crystal  symmetry  system  functional  remark  top zone-centre optical mode [cm⁻¹]
NaBHfO4  I-4, no. 82  -  HISS  without LO-TO splitting  982
Pt3Cd2Cu  P-3m1, no. 164  on the lattice of Pt3Ag2Cu  GGA-PBEsol  without LO-TO splitting  251
V2PdC  R3m, no. 160  -  r²SCAN  without LO-TO splitting  710
MgLiCuSnS4  I-4  +2% biaxial strain in the (001) plane  SevenNet-l3i5 (machine-learned potential)  without LO-TO splitting  349
Al4AsSb3  I-42m, no. 121  -  MACE-MPA-0 (machine-learned potential)  without LO-TO splitting  300
Al4PAs3  Amm2, no. 38  -  PET-OMat-S (machine-learned potential)  without LO-TO splitting  390
Pb6SSe5  C2/m, no. 12  -0.5% biaxial strain in the (100) plane  r²SCAN  without LO-TO splitting  167
MgYIr2Ga2  P-3m1  +2% biaxial strain in the (0001) plane, other dimensions held  r²SCAN  without LO-TO splitting  280